First-principles data

crystal & case & functional & remark & result \\
\hline
α-cristobalite SiO2(101) with single silanols (one OH per surface Si) at 4.9 per nm² & reaction O-Si(nPr)Cl2* + H2O → O-Si(nPr)Cl(OH)* + HCl (co-reactant's ligand exchange; following O-H* + Si(nPr)Cl3 → O-Si(nPr)Cl2* + HCl; the grafted Si is bonded to one O of the surface), lateral cell area of 1.63 nm² & transition-state theory on HSE06-D3(BJ)//r2SCAN+rVV10 & r2SCAN+rVV10 missed its lab check on barriers & log10 of the rate in s⁻¹ per unoccupied site for gas-phase reactant at 1 Torr crossing the barrier at 100 °C -1.1; log10 of the rate in s⁻¹ per unoccupied site for gas-phase reactant at 1 Torr crossing the barrier at 200 °C -0.6; log10 of the rate in s⁻¹ per unoccupied site for gas-phase reactant at 1 Torr crossing the barrier at 300 °C -0.2; log10 of the rate in s⁻¹ per unoccupied site for gas-phase reactant at 1 Torr crossing the barrier at 400 °C 0.1; log10(k/s⁻¹) from the adsorbed state at 100 °C 2.7; log10(k/s⁻¹) from the adsorbed state at 200 °C 4.7 \\
hydrogen-terminated Si(111) surface & reaction SiH4(g) + H* → SiH3* + H2(g) (exchange with a surface group; the molecule's Si atom gives one of its own H atoms to the leaving group, and takes the surface's) at a surface Si atom, lateral cell area of 1.15 nm² & transition-state theory on ωB97M-V//r2SCAN+rVV10 & not checked against measurements & log10 of the rate in s⁻¹ per unoccupied site for gas-phase reactant at 1 Torr crossing the barrier at 400 °C -11.7; log10 of the rate in s⁻¹ per unoccupied site for gas-phase reactant at 1 Torr crossing the barrier at 600 °C -7.6; log10 of the rate in s⁻¹ per unoccupied site for gas-phase reactant at 1 Torr crossing the barrier at 800 °C -4.9; log10 of the rate in s⁻¹ per unoccupied site for gas-phase reactant at 1 Torr crossing the barrier at 1000 °C -3.1 \\
clean (001) surface of silicon with 2×1 periodicity & reaction PH3(g) → PH2* + H* (dissociative adsorption; PH2 goes to the Si atom and H to the Ge atom) at neighbouring atoms of two dimers in one row (bare Si and bare Ge), lateral cell area of 2.36 nm² & transition-state theory on RPBE//r2SCAN+rVV10 & r2SCAN+rVV10 missed its lab check on barriers; a state with two lone dangling bonds may have a lower, spin-polarized form & log10 of the rate in s⁻¹ per unoccupied site for gas-phase reactant at 1 Torr crossing the barrier at 800 °C 2.3; log10 of the rate in s⁻¹ per unoccupied site for gas-phase reactant at 1 Torr crossing the barrier at 1000 °C 2.4; log10(k/s⁻¹) from the adsorbed state at 400 °C 8.6; log10(k/s⁻¹) from the adsorbed state at 600 °C 9.5; log10(k/s⁻¹) from the adsorbed state at 800 °C 10.0; log10(k/s⁻¹) from the adsorbed state at 1000 °C 10.5 \\